| crystal | symmetry | functional | bulk modulus [GPa] |
|---|---|---|---|
| tetragonal ordered SrCuSc0.25Al0.75N | I4mm, no. 107 | PBEsol | 78 |